First-principles data

## Cu1 H4 N1 O3 S1 [R-3, No. 148], element: O, hole: whole
r²SCAN, with a whole hole results
first inflection point of the O K-edge with a full core hole: 533.6 eV
energy of the first absorption maximum at the oxygen K edge in the full-core-hole (FCH) approximation: 535.4 eV
cross-section σ at the first oxygen K-edge NEXAFS peak with a full 1s hole: 1.460 Mb
photon energy of the most intense O 1s NEXAFS resonance with a full core hole: 535.4 eV

## Cs3 F10 K1 Na2 O2 Y2 [C2/c, No. 15], element: O, hole: whole
r²SCAN, with a whole hole results
first inflection point of the O K-edge with a full core hole: 531.6 eV
energy of the first absorption maximum at the oxygen K edge in the full-core-hole (FCH) approximation: 531.9 eV
cross-section σ at the first oxygen K-edge NEXAFS peak with a full 1s hole: 4.349 Mb
photon energy of the most intense O 1s NEXAFS resonance with a full core hole: 531.9 eV

## stillwellite-type BaBAsO5, element: O, hole: whole
r²SCAN, with a whole hole results
first inflection point of the O K-edge with a full core hole: 531.9 eV
energy of the first absorption maximum at the oxygen K edge in the full-core-hole (FCH) approximation: 532.3 eV
cross-section σ at the first oxygen K-edge NEXAFS peak with a full 1s hole: 0.664 Mb
photon energy of the most intense O 1s NEXAFS resonance with a full core hole: 539.8 eV

## CuTaO3 [R-3c], element: O, hole: whole
r²SCAN, with a whole hole results
first inflection point of the O K-edge with a full core hole: 531.5 eV
energy of the first absorption maximum at the oxygen K edge in the full-core-hole (FCH) approximation: 532.0 eV
cross-section σ at the first oxygen K-edge NEXAFS peak with a full 1s hole: 0.885 Mb
photon energy of the most intense O 1s NEXAFS resonance with a full core hole: 537.0 eV

## B3 F13 O2 [C2, No. 5], element: O, hole: whole
r²SCAN, with a whole hole results
first inflection point of the O K-edge with a full core hole: 533.7 eV
energy of the first absorption maximum at the oxygen K edge in the full-core-hole (FCH) approximation: 534.2 eV
cross-section σ at the first oxygen K-edge NEXAFS peak with a full 1s hole: 11.520 Mb
photon energy of the most intense O 1s NEXAFS resonance with a full core hole: 534.2 eV

## Cu1 O2 Ru1 [P2_1/m, No. 11], element: O, hole: whole
r²SCAN, with a whole hole results
first inflection point of the O K-edge with a full core hole: 530.6 eV
energy of the first absorption maximum at the oxygen K edge in the full-core-hole (FCH) approximation: 532.8 eV
cross-section σ at the first oxygen K-edge NEXAFS peak with a full 1s hole: 1.617 Mb
photon energy of the most intense O 1s NEXAFS resonance with a full core hole: 532.8 eV

## F6 N1 O1 Sb1 [P-1, No. 2], element: O, hole: whole
r²SCAN, with a whole hole results
first inflection point of the O K-edge with a full core hole: 535.0 eV
energy of the first absorption maximum at the oxygen K edge in the full-core-hole (FCH) approximation: 535.4 eV
cross-section σ at the first oxygen K-edge NEXAFS peak with a full 1s hole: 7.469 Mb
photon energy of the most intense O 1s NEXAFS resonance with a full core hole: 535.4 eV